Simulation summary

Q: What does mBEEF give for rhombohedral Ni4CaO8 (R-3m) (ε_biax = +1.5% in the (0001) plane)?
A: The magnetic moment is 0.15 μB per atom.

Task: estimate the r2SCAN meta-GGA result for monoclinic GaCdCuS3 (Cm) (ε_biax = +3% in the (001) plane).
Answer: energy relative to the unstrained cell 10.70 meV/atom and mean in-plane stress, positive in tension 2.718 GPa

Q: What does PBEsol+SOC give for rhombohedral manganese hexafluorozirconate (R-3)?
A: The largest spin moment on one atom is 4.572 μB and the largest orbital moment on one atom, in size is 0.001 μB.

Q: What does PET-OMat-S (machine-learned potential) give for orthorhombic V3C (Cmcm)?
A: The lowest optical phonon at the zone centre (negative if imaginary) is 192.7 cm⁻¹.

Task: estimate the PET-OMat-S (machine-learned potential) result for orthorhombic AuTa2 (Fmmm) (at the lattice parameters of Ta2Pd) (remark: without LO-TO splitting).
Answer: highest zone-center phonon 182 cm⁻¹

Task: estimate the DD-r²SCANH result for monoclinic PbBa2SrTeSe3 (Pm).
Answer: theoretical band gap 3.24 eV

Task: estimate the HSE06 hybrid DFT result for rhombohedral Y2CdSiO6 (R-3).
Answer: theoretical band gap 5.22 eV

Task: estimate the HSE06 hybrid DFT result for cubic InAg2Ca (Fm-3m) (pressurized to 1.5 GPa).
Answer: density of states within about 0.2 eV of the Fermi level 0.368 states/eV per atom and mean Fermi velocity 9.393 10⁵ m/s